Calculated properties

clinosafflorite (CoAs2), Se(As) center, site 4e at 0.35 0.63 0.13
functional: r2SCAN with HSE06 band edges
transition level ε(0/+1) measured from the VBM: 0.27 eV
transition level ε(0/+1) measured down from the CBM: 0.01 eV

HfZrO4 (No. 7), (W(Hf) + Va(Hf)) complex, an ordered alloy
functional: PBE0
remark: W_Hf–v_Hf(-4) may not be converged; W_Hf–v_Hf can rearrange into a lower defect; a level of W_Hf–v_Hf may be missing
transition level ε(-4/-3) measured from the VBM: 4.64 eV